Simulation summary

Pr3UO6Cl3 (P6_3/m, No. 176) / r²SCAN / single-axis rms displacement u_rms (Pr, 298 K): 0.079 angstrom / single-axis rms displacement u_rms (U, 298 K): 0.067 angstrom / single-axis rms displacement u_rms (O, 298 K): 0.087 angstrom / single-axis rms displacement u_rms (Cl, 298 K): 0.105 angstrom
SrCaMgSbAs (Cmc21) / r2SCAN+rVV10 / single-axis rms displacement u_rms (Sr, 298 K): 0.110 angstrom / single-axis rms displacement u_rms (Ca, 298 K): 0.102 angstrom / single-axis rms displacement u_rms (Mg, 298 K): 0.106 angstrom / single-axis rms displacement u_rms (Sb, 298 K): 0.098 angstrom / single-axis rms displacement u_rms (As, 298 K): 0.091 angstrom
ScIn3S6 (R3, No. 146) / r²SCAN / single-axis rms displacement u_rms (Sc, 298 K): 0.097 angstrom / single-axis rms displacement u_rms (In, 298 K): 0.101 angstrom / single-axis rms displacement u_rms (S, 298 K): 0.096 angstrom
Rb2Mn3Se4 (Ibam, No. 72) / r2SCAN+rVV10 / single-axis rms displacement u_rms (Rb, 298 K): 0.148 angstrom / single-axis rms displacement u_rms (Mn, 298 K): 0.118 angstrom / single-axis rms displacement u_rms (Se, 298 K): 0.120 angstrom
monazite neodymium(III) phosphate / r²SCAN / single-axis rms displacement u_rms (Nd, 298 K): 0.067 angstrom / single-axis rms displacement u_rms (P, 298 K): 0.063 angstrom / single-axis rms displacement u_rms (O, 298 K): 0.087 angstrom
Ag2ZnSnTe4 (I-4) / r2SCAN+rVV10 / single-axis rms displacement u_rms (Ag, 298 K): 0.178 angstrom / single-axis rms displacement u_rms (Zn, 298 K): 0.146 angstrom / single-axis rms displacement u_rms (Sn, 298 K): 0.121 angstrom / single-axis rms displacement u_rms (Te, 298 K): 0.133 angstrom
monoclinic dysprosium sesquioxide (C2/m, No. 12) / r²SCAN / single-axis rms displacement u_rms (Dy, 298 K): 0.067 angstrom / single-axis rms displacement u_rms (O, 298 K): 0.082 angstrom
LaZn3N3 (P6_3/mmc, No. 194) / r²SCAN / single-axis rms displacement u_rms (La, 298 K): 0.071 angstrom / single-axis rms displacement u_rms (Zn, 298 K): 0.092 angstrom / single-axis rms displacement u_rms (N, 298 K): 0.075 angstrom
ScPSe2S2 (P-1) / r2SCAN+rVV10 / single-axis rms displacement u_rms (Sc, 298 K): 0.121 angstrom / single-axis rms displacement u_rms (P, 298 K): 0.115 angstrom / single-axis rms displacement u_rms (Se, 298 K): 0.125 angstrom / single-axis rms displacement u_rms (S, 298 K): 0.131 angstrom
CoGeO3 (C2/c) / r2SCAN+U / single-axis rms displacement u_rms (Co, 298 K): 0.074 angstrom / single-axis rms displacement u_rms (Ge, 298 K): 0.064 angstrom / single-axis rms displacement u_rms (O, 298 K): 0.079 angstrom
MnAl2Te4 (I-42m, No. 121) / r2SCAN+rVV10 / single-axis rms displacement u_rms (Mn, 298 K): 0.129 angstrom / single-axis rms displacement u_rms (Al, 298 K): 0.117 angstrom / single-axis rms displacement u_rms (Te, 298 K): 0.116 angstrom
In2AlSb3 (I-4m2, No. 119) / r2SCAN+rVV10 / single-axis rms displacement u_rms (In, 298 K): 0.122 angstrom / single-axis rms displacement u_rms (Al, 298 K): 0.112 angstrom / single-axis rms displacement u_rms (Sb, 298 K): 0.110 angstrom
BiMg2IrO8 (Cmmm, No. 65) / r²SCAN / single-axis rms displacement u_rms (Bi, 298 K): 0.070 angstrom / single-axis rms displacement u_rms (Mg, 298 K): 0.076 angstrom / single-axis rms displacement u_rms (Ir, 298 K): 0.056 angstrom / single-axis rms displacement u_rms (O, 298 K): 0.083 angstrom
V2GaC MAX phase / r²SCAN / single-axis rms displacement u_rms (V, 298 K): 0.054 angstrom / single-axis rms displacement u_rms (Ga, 298 K): 0.077 angstrom / single-axis rms displacement u_rms (C, 298 K): 0.060 angstrom
Ba2SrGa2As4 (C2/m, No. 12) / r2SCAN+rVV10 / single-axis rms displacement u_rms (Ba, 298 K): 0.113 angstrom / single-axis rms displacement u_rms (Sr, 298 K): 0.100 angstrom / single-axis rms displacement u_rms (Ga, 298 K): 0.102 angstrom / single-axis rms displacement u_rms (As, 298 K): 0.100 angstrom
LaYIn2Se4 (P2/m) / r2SCAN+rVV10 / single-axis rms displacement u_rms (La, 298 K): 0.103 angstrom / single-axis rms displacement u_rms (Y, 298 K): 0.098 angstrom / single-axis rms displacement u_rms (In, 298 K): 0.182 angstrom / single-axis rms displacement u_rms (Se, 298 K): 0.108 angstrom
FeCrIrO6 (P-31c, No. 163) / r2SCAN+U / single-axis rms displacement u_rms (Fe, 298 K): 0.071 angstrom / single-axis rms displacement u_rms (Cr, 298 K): 0.064 angstrom / single-axis rms displacement u_rms (Ir, 298 K): 0.053 angstrom / single-axis rms displacement u_rms (O, 298 K): 0.071 angstrom
Tl3Sc3PaS8 (R-3m, No. 166) / r2SCAN+rVV10 / single-axis rms displacement u_rms (Tl, 298 K): 0.159 angstrom / single-axis rms displacement u_rms (Sc, 298 K): 0.096 angstrom / single-axis rms displacement u_rms (Pa, 298 K): 0.094 angstrom / single-axis rms displacement u_rms (S, 298 K): 0.099 angstrom
AlSiAsS (P3m1) / r2SCAN+rVV10 / single-axis rms displacement u_rms (Al, 298 K): 0.105 angstrom / single-axis rms displacement u_rms (Si, 298 K): 0.102 angstrom / single-axis rms displacement u_rms (As, 298 K): 0.103 angstrom / single-axis rms displacement u_rms (S, 298 K): 0.105 angstrom
Ti2Pt2GaSb (I-42d, No. 122) / r²SCAN / single-axis rms displacement u_rms (Ti, 298 K): 0.067 angstrom / single-axis rms displacement u_rms (Pt, 298 K): 0.065 angstrom / single-axis rms displacement u_rms (Ga, 298 K): 0.074 angstrom / single-axis rms displacement u_rms (Sb, 298 K): 0.066 angstrom
Na2HPO3·5H2O (Pmn2_1, No. 31) / r2SCAN+rVV10 / single-axis rms displacement u_rms (Na, 298 K): 0.151 angstrom / single-axis rms displacement u_rms (H, 298 K): 0.188 angstrom / single-axis rms displacement u_rms (P, 298 K): 0.116 angstrom / single-axis rms displacement u_rms (O, 298 K): 0.149 angstrom
CoPdTeO6 (P-31c, No. 163) / r2SCAN+U / single-axis rms displacement u_rms (Co, 298 K): 0.073 angstrom / single-axis rms displacement u_rms (Pd, 298 K): 0.054 angstrom / single-axis rms displacement u_rms (Te, 298 K): 0.055 angstrom / single-axis rms displacement u_rms (O, 298 K): 0.074 angstrom
BaZnBe2(BO3)2F2 (P-3, No. 147) / r²SCAN / single-axis rms displacement u_rms (Ba, 298 K): 0.084 angstrom / single-axis rms displacement u_rms (Zn, 298 K): 0.076 angstrom / single-axis rms displacement u_rms (Be, 298 K): 0.077 angstrom / single-axis rms displacement u_rms (B, 298 K): 0.070 angstrom / single-axis rms displacement u_rms (O, 298 K): 0.080 angstrom / single-axis rms displacement u_rms (F, 298 K): 0.092 angstrom
Ca2MnO4 (I41/acd) / r2SCAN+U / single-axis rms displacement u_rms (Ca, 298 K): 0.084 angstrom / single-axis rms displacement u_rms (Mn, 298 K): 0.053 angstrom / single-axis rms displacement u_rms (O, 298 K): 0.084 angstrom